Task: estimate the TASK result for TaVW2 (Imm2).
Answer: density of states within about 0.2 eV of the Fermi level 0.765 states/eV per atom and mean Fermi velocity 5.013 10⁵ m/s

Task: estimate the DFT (r2SCAN) result for Ca2Au3Si (R-3m).
Answer: density of states within about 0.2 eV of the Fermi level 0.341 states/eV per atom

Task: estimate the optB88-vdW result for the lanthanum manganese antimonide La3MnSb (P4mm).
Answer: density of states within about 0.2 eV of the Fermi level 0.717 states/eV per atom

Q: What does DFT (PBEsol) give for the yttrium nickel mercury silicide YNiHgSi2 (I-4m2)?
A: The density of states within about 0.2 eV of the Fermi level is 0.243 states/eV per atom.

Q: What does MS-PBEl give for the scandium telluride Sc2Te (P-3m1)?
A: The density of states within about 0.2 eV of the Fermi level is 1.504 states/eV per atom and the mean Fermi velocity is 1.946 10⁵ m/s.

Q: What does vdW-DF2 give for TiIrGeSi (P4mm)?
A: The density of states within about 0.2 eV of the Fermi level is 0.605 states/eV per atom and the mean Fermi velocity is 3.398 10⁵ m/s.

Task: estimate the hybrid DFT (HSE06) result for the Ni-Ag compound NiAg3 (Pm-3m) (remark: doubtful).
Answer: density of states within about 0.2 eV of the Fermi level 0.289 states/eV per atom and mean Fermi velocity 8.296 10⁵ m/s

Q: What does HSE06+D3(BJ) give for Sb2Se (P4/nmm)?
A: The density of states within about 0.2 eV of the Fermi level is 0.324 states/eV per atom.

Task: estimate the r2SCAN+D3(BJ) result for the Ta-V-W-Ru compound TaVWRu (P4mm) (ε_[110] = -1.5%, uniaxial).
Answer: density of states within about 0.2 eV of the Fermi level 0.416 states/eV per atom, mean Fermi velocity 3.653 10⁵ m/s, energy relative to the unstrained cell 2.996 meV/atom and uniaxial stress, positive in tension -4.229 GPa

Task: estimate the DFT (r2SCAN) result for CaGeN (P4/nmm) (uniaxial [001] strain of +3%, laterally clamped).
Answer: density of states within about 0.2 eV of the Fermi level 0.168 states/eV per atom, energy relative to the unstrained cell 11.65 meV/atom and uniaxial stress, positive in tension 7.373 GPa

Task: estimate the hybrid DFT (HSE06) result for the Ir-Co-Al compound Ir2CoAl4 (R-3m).
Answer: density of states within about 0.2 eV of the Fermi level 0.407 states/eV per atom

Task: estimate the hybrid DFT (HSE06) result for the tungsten zinc silicide W2ZnSi3 (P4mm).
Answer: density of states within about 0.2 eV of the Fermi level 0.476 states/eV per atom

Q: What does WC give for SnTiGe2Te2 (P4mm) (ε_[001] = -1.2%, uniaxial)?
A: The density of states within about 0.2 eV of the Fermi level is 0.440 states/eV per atom.

Q: What does LAK give for ordered Zr0.25Hf0.75C (Cmmm)?
A: The density of states within about 0.2 eV of the Fermi level is 0.112 states/eV per atom.

Q: What does hybrid DFT (HSE06) give for the copper carbide Cu3C (P6322)?
A: The density of states within about 0.2 eV of the Fermi level is 0.426 states/eV per atom, the elastic constant C11 is 112.2 GPa, the elastic constant C12 is 95.02 GPa, the elastic constant C13 is 67.39 GPa, the elastic constant C33 is 119.2 GPa and the elastic constant C44 is -28.75 GPa.

Q: What does optB88-vdW give for the Sc-Ni-Ga compound ScNi4Ga (Cmmm)?
A: The density of states within about 0.2 eV of the Fermi level is 0.635 states/eV per atom.

Task: estimate the DFT (LDA) result for the Ba-Mg-Au compound BaMgAu (P4/nmm).
Answer: density of states within about 0.2 eV of the Fermi level 0.712 states/eV per atom

Task: estimate the rVV10 result for CuSiSO2 (Pmc21) (pressurized to 1 GPa).
Answer: density of states within about 0.2 eV of the Fermi level 0.342 states/eV per atom and spin polarisation near the Fermi level -56.36 %

Q: What does MS-B86bl give for Hf2S (dihafnium sulfide) (P63/mmc) (remark: doubtful)?
A: The density of states within about 0.2 eV of the Fermi level is 0.449 states/eV per atom.

Task: estimate the DFT (r2SCAN) result for the V-W compound VW4 (R-3m).
Answer: density of states within about 0.2 eV of the Fermi level 0.390 states/eV per atom, Drude plasma energy (mean over directions) 6.731 eV, Drude plasma energy (in the basal plane) 6.855 eV, Drude plasma energy (along c) 6.477 eV, resistivity times mean free path, ρλ (mean over directions) 9.541 10⁻¹⁶ Ω m² and resistivity times mean free path, ρλ (in the basal plane) 9.344 10⁻¹⁶ Ω m²

Q: What does DFT (PBEsol) give for Y2BiO2 (I4/mmm)?
A: The density of states within about 0.2 eV of the Fermi level is 0.120 states/eV per atom.

Q: What does OFR2 give for Ba2AuCuAl6 (R-3m)?
A: The density of states within about 0.2 eV of the Fermi level is 0.341 states/eV per atom.

Q: What does DFT (LDA) give for the calcium yttrium aluminum oxide CaY2AlO (P4/mmm)?
A: The density of states within about 0.2 eV of the Fermi level is 0.390 states/eV per atom.

Q: What does DFT (PBEsol) give for Sc2N (P-3m1) (on the lattice of Sc2O)?
A: The density of states within about 0.2 eV of the Fermi level is 0.930 states/eV per atom and the mean Fermi velocity is 2.463 10⁵ m/s.

Q: What does LDA+SOC give for SnGe5 (Imm2) (+1.5% biaxial strain in the (010) plane)?
A: The density of states within about 0.2 eV of the Fermi level is 0.055 states/eV per atom.

Task: estimate the DFT (LDA) result for CaCo2Si2N (I4/mmm).
Answer: density of states within about 0.2 eV of the Fermi level 0.601 states/eV per atom

Task: estimate the SCAN+rVV10 result for TaSiC2 (R3m).
Answer: density of states within about 0.2 eV of the Fermi level 0.362 states/eV per atom and mean Fermi velocity 3.795 10⁵ m/s

Task: estimate the HISS result for the Ru-Rh compound RuRh2 (P-3m1).
Answer: density of states within about 0.2 eV of the Fermi level 0.741 states/eV per atom and mean Fermi velocity 7.402 10⁵ m/s

Q: What does LAK give for ordered AlSnSe1.5S0.5 (Fmm2) (uniaxial [010] strain of -4.5%, laterally clamped)?
A: The density of states within about 0.2 eV of the Fermi level is 0.224 states/eV per atom.

Q: What does r2SCAN+rVV10 give for Ti2InC MAX phase (+1.2% (10-10) biaxial strain)?
A: The density of states within about 0.2 eV of the Fermi level is 0.297 states/eV per atom.

Q: What does DFT (LDA) give for the Co-Ni-Al compound Co2NiAl3 (C2/m)?
A: The density of states within about 0.2 eV of the Fermi level is 0.463 states/eV per atom.

Q: What does MS0 give for the Sc-Nb-Cu compound ScNb4Cu (P4/mmm)?
A: The density of states within about 0.2 eV of the Fermi level is 0.982 states/eV per atom.